TASK run on H interstitial near the interface of pseudomorphic Al0.25Ga0.75N with GaN(0001), 2.5 Å into the Al0.25Ga0.75N from interface 1, the Ga face, (0001), of GaN against Al0.25Ga0.75N, bonded to 1 Ga + 1 N at charge +1, bonded to 1 Al + 2 Ga at charge -1 (remark: one site in one model; its depth differs with its charge; the same calculation in HSE06 missed its lab check) finished: E(+1/-1) − E_V, with E_V of GaN = 2.37 eV
HSE06 run on O vacancy near the interface of SiO2 on the polar faces of GaN, GaN(0001)/a-SiO2, Ga face, interface 1, 3.6 Å into a-SiO2, site coordinated by 2 Si (remark: one site in one model; a metastable level; a nearby site is lower; a lower state of another sort isn't counted; this method missed its lab check) finished: E(+1/0) − E_V, with E_V of GaN = 2.16 eV, energy from the +1/0 defect transition level up to the GaN CBM = 1.06 eV, thermodynamic transition level ε(+1/0) relative to the valence band maximum of amorphous SiO2 = 3.21 eV, trap depth below the conduction band of amorphous SiO2, +1/0 transition = 4.26 eV